Within r2SCAN on r2SCAN+rVV10 geometries, the reaction Si-O + HF → Si-F + H-O of one molecule with one Si-O bond in amorphous Si$_{4}$O$_{5}$N$_{2}$ network (attack on Si bonded to 4 O, cleaving one typical 1.62 Å bond to O that bridges 2 Si at 131°) (remark: the same calculation in r2SCAN+rVV10 missed its lab check on reaction energies; a learned potential made the glass) is found to have a reaction energy (from the free gas and the empty glass, negative if favourable) of 0.35 eV.

Within CCSD(T)//PBE0-D3(BJ), the gas-phase reaction AlMe2(SiH3) → AlMe2 + SiH3 (remark: not checked against measurements) is found to have a bond dissociation enthalpy at 298 K of 294.6 kJ/mol.

polar o-Hf$_{0.5}$Zr$_{0.5}$O$_{2}$ with 3.12% of the cations replaced by Ca and 1.56% of the O sites left vacant as compensation (ε = -3% (biaxial), (001) film, Zr$_{16}$Hf$_{15}$CaO$_{63}$ SQS supercell, uniform P reversal, oxygen moving across the cation planes via a Pbcm structure) was studied in PBEsol (remark: not checked against measurements), where its switching barrier equals 115.6 meV per formula unit, its energy of the reversed state relative to the start, with the dopants left in place equals 0.8 meV per formula unit and its spontaneous polarization (half the charge switched along c) equals 64.6 μC/cm².

H diffusing interstitially in CMo (space group P$\bar{6}$m2) was studied in PBEsol on rescaled r2SCAN geometries (remark: not checked against measurements; the barrier along one axis is at rougher settings; one hop wasn't confirmed by a DFT saddle, so a barrier may be higher), where its migration barrier for diffusion along [001] (without zero-point energy) equals 0.33 eV and its migration barrier for diffusion along [001] (with zero-point energy from r2SCAN) equals 0.22 eV.

the gas-phase dissociation BBr3(PMe3) → BBr3 + PMe3 was studied in PBE0-D3(BJ)//ωB97X-D3(BJ) (remark: not checked against measurements), where its bond dissociation energy at 0 K equals 1.68 eV.

the gas-phase ion-pair process e⁻ + SiCl$_{3}$(O$_{2}$CH) → SiCl$_{3}$⁺ + O$_{2}$CH⁻ + e⁻ was studied in ωB97M-V//ωB97X-D3(BJ) (remark: not checked against measurements), where its thermochemical threshold energy at 0 K equals 9.37 eV.

Tetrakis(dimethylamido)hafnium adsorbed on a full inhibitor layer of acetic acid (bound by AcOH + OH* → C2H3O2* + H2O; 5.4 per nm²), less one molecule per cell, on a-Al$_{2}$O$_{3}$ with a surface OH coverage of 7.2 per nm² (1.11 nm² surface unit cell, gas-phase pressure of 10 Pa) was studied in transition-state theory on r2SCAN+rVV10 (remark: not checked against measurements; one patch of a glass that a learned potential made; the reference layer relaxed to a lower form; the slab has a lower form; with estimated vibrations), where its log10 of the equilibrium fractional coverage by the intact molecule, ignoring reactions (250 °C) equals -9.4.

The reaction SiH2Cl2(g) → SiH2Cl* + Cl* (dissociative adsorption) at the two atoms of the upper terrace's last dimer (bare Si and bare Si) on Si(001)-(2×1):H surface with SB steps of the rebonded type, bare only at the reaction site (slab model with a 4.73 nm² lateral cell) was studied in rev-vdW-DF2//r2SCAN+rVV10 (remark: not checked against measurements), where its adsorption energy before reaction (negative if bound) equals -0.32 eV and its reaction energy (from the separated reactants to the product) equals -2.15 eV.

the polar dissociation of an isolated TiCl(OH) molecule to Ti(OH)⁺ and Cl⁻ by electron impact was studied in r2SCAN-D4//ωB97X-D3(BJ) (remark: not checked against measurements; an electronic state is unsure), where its thermochemical threshold energy at 0 K equals 8.05 eV.

Within r2SCAN+rVV10, monoclinic (P21/c) ZrO2 with Er on 12.5% of the cation sites and compensating vacancies on 3.12% of the O sites (stress-free, one quasi-random Zr28Er4O62 cell) (remark: not checked against measurements) is found to have a Hill bulk modulus of 180 GPa and a Hill shear modulus of 85 GPa.

Within PBE0-D3(BJ)/SMD//B3LYP-D4, the aqueous oxidation of the Si-Si bond of SiH2(OH)-Si(GeH3)3 (a cluster model of SiGe) by H2O2 (3 further explicit waters, etchant at 1 mol/L, multistep oxidation) (remark: this method missed its lab check; in ωB97M-V/SMD it lies below a neighboring minimum, so is no barrier from that side) is found to have a Gibbs energy of the first transition state relative to the separated reactants (Si-O forms and 2 H transfers, 25 °C) of 73.3 kJ/mol and a Gibbs energy of the second transition state relative to the separated reactants (2 H transfers, 25 °C) of 73.9 kJ/mol.

One H2O molecule in a-SiOC (9 at.% C, H-free, Si$_{42}$C$_{10}$O$_{64}$ supercell) (at rest in the lowest-energy site of one cell, centered 2.31 Å from the nearest atom of the pristine glass, shortest contact H–O 1.82 Å) was studied in r2SCAN+rVV10 (remark: the glass is a bond-switching model; for the intact gas, which may also react with the glass), where its harmonic wavenumber of the guest with the glass held still (7th highest mode) equals 310 cm-1, its harmonic wavenumber of the guest with the glass held still (8th highest mode) equals 290 cm-1 and its harmonic wavenumber of the guest with the glass held still (9th highest mode) equals 250 cm-1.

Within r2SCAN+rVV10, a freestanding ZrO$_{2}$ membrane with (101) faces and 5 cation layers, derived from the tetragonal P42/nmc polymorph (hkl in the 3.6 × 3.6 × 5.2 Å cell setting, 1×2 surface supercell, pristine surfaces) (remark: not checked against measurements) is found to have a mean bond length of O bound to 2 cations (at the surface) of 2.07 Å, a mean Bader charge of O bound to 2 cations (at the surface) of -1.30 e, a mean bond length of O bound to 3 cations (at the surface) of 2.21 Å, a mean Bader charge of O bound to 3 cations (at the surface) of -1.35 e, a mean bond length of O bound to 4 cations (at the surface) of 2.22 Å and a mean Bader charge of O bound to 4 cations (at the surface) of -1.34 e.

An O atom (bonded to 1 In, 1 Ga and 1 Zn at 1.80 to 2.32 Å) in a-InGaZnO (In:Ga:Zn = 2:3:1) (defect-free, melt-quenched sample 1) was studied in LAK on r2SCAN geometries (remark: such values missed their lab check; a learned potential made the glass), where its quadrupole coupling C_Q of ¹⁷O equals -4.49 MHz.

the reaction RhCl(PF₃)₂* + Al* → Rh(PF₃)₂* + AlCl* on the Rh(111) surface was studied in r2SCAN+rVV10//rev-vdW-DF2 (remark: this method puts whole depositions too far uphill; the slab's lower magnetic state isn't used), where its reaction energy (each species adsorbed separately) equals -0.47 eV.

the gas-phase ion-pair formation e⁻ + FeCp2 → FeCp⁺ + Cp⁻ + e⁻ was studied in r2SCAN-D4//ωB97X-D3(BJ) (remark: not checked against measurements), where its thermochemical threshold energy at 0 K equals 9.55 eV.

Cu$_{4}$Ge$_{4}$Lu$_{3}$ (space group Immm) (r2SCAN-optimized geometry with lattice parameters a < b < c) was studied in r2SCAN + Boltzmann transport with a constant mean free path (remark: not checked against measurements), where its transverse orbital magnetoresistance Δρ/ρ (averaged over three axes, with field times mean free path at 100 T nm) equals 1.5 %, its transverse orbital magnetoresistance Δρ/ρ (averaged over three axes, with field times mean free path at 1000 T nm) equals 37 %, its longitudinal orbital magnetoresistance Δρ/ρ (averaged over three axes, with field times mean free path at 100 T nm) equals 0.50 % and its longitudinal orbital magnetoresistance Δρ/ρ (averaged over three axes, with field times mean free path at 1000 T nm) equals 8.5 %.

dissociative ionization of gaseous NbO$_{2}$(OH) into NbO(OH) + O⁺ + 2 e⁻ by electron impact was studied in CCSD(T)//ωB97X-D3(BJ) (remark: not checked against measurements; a large triples correction), where its thermochemical threshold energy at 0 K equals 20.39 eV.

Within r²SCAN, an O atom (bonded to 1 In, 1 Ga and 1 Zn; 3.19 Å from the defect) at interstitial H (charge -1; as H on metal; nearest metals In at 1.8 Å, In at 2.0 Å, Ga at 3.0 Å, Ga at 3.0 Å and In at 3.1 Å) in amorphous form of InGaZnO$_{4}$ (remark: not checked against measurements; a learned potential made the glass; usually not the lowest form at this charge; includes a lasting rearrangement of the glass; without the cell's charged background, about 0.2 eV higher per unit of positive charge; with the core hole its sign may differ) is found to have an initial-state O 1s binding-energy shift (relative to its element's mean in the defect-free film) of -0.11 eV and an initial-state O 1s binding-energy shift (relative to the same atom without the defect) of -0.07 eV.

Within ωB97X-D3(BJ), gaseous Si(NSi2H6) (name: (disilylamido)silicon) is found to have a Si-N distance (center to ligand) of 1.722 Å.

Within LC-ωPBE-D3(BJ)/SMD//B3LYP-D4, Si nitride Si-N bond cleavage by F⁻ (Si(NH$_{2}$)$_{2}$F-NHSiH$_{3}$ cluster, water as solvent) (with 2 extra explicit water molecules and 1 M etchant, via an associative route) (remark: this method missed its lab check) is found to have a Gibbs energy of the reactant complex relative to the separated reactants (25 °C) of 28.1 kJ/mol, a Gibbs energy of the first transition state relative to the separated reactants (Si-O forms and H transfer, 25 °C) of 77.4 kJ/mol, a Gibbs energy of the first intermediate relative to the separated reactants (adduct, 25 °C) of 40.2 kJ/mol, a Gibbs energy of the second transition state relative to the separated reactants (2 H transfers, 25 °C) of 47.8 kJ/mol, a Gibbs energy of the second intermediate relative to the separated reactants (adduct, 25 °C) of -7.0 kJ/mol and a Gibbs energy of the third transition state relative to the separated reactants (Si-F forms, 25 °C) of 60.1 kJ/mol.

the gas-phase dissociation ZrCl3(OEt)⁺ → ZrCl2(OEt) + Cl⁺ was studied in ωB97M-V//ωB97X-D3(BJ) (remark: not checked against measurements), where its dissociation energy at 0 K equals 7.68 eV.

the GaH⁺ + OH + 2e⁻ channel in electron ionization of gas-phase GaH(OH) was studied in CCSD(T)//ωB97X-D3(BJ) (remark: not checked against measurements), where its thermochemical threshold energy at 0 K equals 11.41 eV.

Within harmonic transition-state theory on optB88-vdW//rev-vdW-DF2, the reaction Rh(CH2CHCH2)3* → Rh(CH2CHCH2)2* + CH2CHCH2* on Si-terminated MnP-type RhSi(011) (axes b < a < c) (remark: the same calculation in rev-vdW-DF2 missed its lab check on barriers; no saddle, and the path may rise further) is found to have a log10 of the forward rate constant in s⁻¹ (200 °C) of 10.1, a log10 of the forward rate constant in s⁻¹ (300 °C) of 10.6, a log10 of the forward rate constant in s⁻¹ (400 °C) of 10.9, a log10 of the backward rate constant in s⁻¹ (300 °C, per site at unit coverages) of -7.8 and a log10 of the reaction probability per collision from the gas (300 °C) of 0.0.

The etch step H2O2(g) → H2O (near the surface, with no covalent bond to it) + O (on the site's own Ge and its neighbour Si), with the surface's Ge-Si (the named bond) parted (the first reaction of H2O2 near the Ge-Si dimer bond of (*Si)2(*SiH)GeH) on Si$_{0.5}$Ge$_{0.5}$(100)-(2×1), with one H on each dimer atom (site with one Si atom initially bonded to one H (1.49 Å) and three Ge (2.38, 2.39, 2.44 Å), 1.22 nm² surface cell) was studied in HSE06-D3(BJ)//r2SCAN+rVV10 with a ωB97M-V cluster correction (remark: not checked against measurements; one random arrangement of the alloy), where its adsorption energy before reaction (negative if bound) equals -0.24 eV and its reaction energy (from the separated reactants to the product) equals -4.80 eV.

Within r2SCAN ΔSCF on r2SCAN+rVV10 geometries, a Si atom (in C6H18N3Si; bonded to 3 N, and to Si of the surface) of reacted SiH(NMe2)3 (split into C6H18N3Si (on Si) and H (on Ni)) on bare NiSi (010) substrate (Pnma axes, b < a, c) (at a coverage of 0.89/nm²) (remark: not checked against measurements; the thin slab distorts; the surface is metastable, as it has a lower form; other products may be lower) is found to have a core-level Si 2p3/2 binding-energy shift (relative to Si bonded to H and 3 N in gaseous SiH(NMe2)3, after adding the adsorbate-free surface's work function) of 0.03 eV, an initial-state part of the Si 2p3/2 shift (relative to Si bonded to H and 3 N in gaseous SiH(NMe2)3, after adding the adsorbate-free surface's work function) of 2.54 eV and a final-state (screening) part of the Si 2p3/2 shift (relative to Si bonded to H and 3 N in gaseous SiH(NMe2)3, after adding the adsorbate-free surface's work function) of -2.51 eV.

A random atom in a-Ga-Zn-O (cation ratio Ga:Zn = 1:2) (no defects introduced) was studied in HSE06 ΔSCF on r2SCAN geometries (remark: not checked against measurements; a learned potential made the glass), where its core-level Zn 2p binding-energy shift (relative to its element's mean in the defect-free film, lowest of 4 sites) equals -0.03 eV, its core-level Zn 2p binding-energy shift (relative to its element's mean in the defect-free film, highest of 4 sites) equals 0.35 eV and its scatter (1σ) of the core-level Zn 2p binding-energy shift (over 4 sites) equals 0.18 eV.

surface decomposition of CH$_{3}$NH* to CH$_{3}$N* + H* on the Si termination of CoSi$_{2}$(111) was studied in optB88-vdW//rev-vdW-DF2 (remark: not checked against measurements), where its reaction energy (each species adsorbed separately) equals 0.75 eV.

AlN, layered hexagonal, buckling suppressed by constraint, Cr dopant on 4.17% of cation sites (fully relaxed Al$_{46}$Cr$_{2}$N$_{48}$ supercell, one special quasi-random structure) was studied in r²SCAN (remark: not checked against measurements), where its lattice constant a equals 3.303 Å and its lattice constant c equals 4.134 Å.

Within transition-state theory on HSE06-D3(BJ)//r2SCAN+rVV10, the reaction N-Zr(C5H5)(NMe2)2* + NH3 → N-Zr(C5H5)(NH2)(NMe2)* + HNMe2 (co-reactant's ligand exchange; following N-H* + ZrCp(NMe2)3 → N-Zr(C5H5)(NMe2)2* + HNMe2; the grafted Zr is bonded to one NH of the surface) on β-Si3N4(0001) with 6.0 NH2 and 6.0 NH per nm² (1.50 nm² cell) (remark: r2SCAN+rVV10 missed its lab check on barriers) is found to have a log10 of the rate of crossing the barrier in s⁻¹ (from the gas at 1 Torr, per free site, 100 °C) of -3.6, a log10 of the rate of crossing the barrier in s⁻¹ (from the gas at 1 Torr, per free site, 200 °C) of -2.4, a log10 of the rate of crossing the barrier in s⁻¹ (from the gas at 1 Torr, per free site, 300 °C) of -1.6, a log10 of the rate of crossing the barrier in s⁻¹ (from the gas at 1 Torr, per free site, 400 °C) of -1.0, a log10 of the rate constant of crossing the barrier in s⁻¹ (from the adsorbed state, 100 °C) of 4.6 and a log10 of the rate constant of crossing the barrier in s⁻¹ (from the adsorbed state, 200 °C) of 6.5.

Within rev-vdW-DF2, Co/GaN(10$\bar{1}$0) (single adatom, bare surface) (remark: the same calculation in r2SCAN+rVV10 missed its lab check on metal adatoms; functionals disagree on its spin) is found to have an adsorption energy from the free atom (negative if bound) of -2.761 eV.

P on Ga's site in alpha-Ga2O3 (space group R-3c) (charge +2, no free-carrier scattering, 1e20 defects/cm³, averaged over directions) was studied in r2SCAN + T-matrix and Boltzmann transport (remark: this method missed its lab check on dopants that give free carriers), where its lattice thermal conductivity at 300 K (with only the defect's mass change) equals 16.0 W/(m K).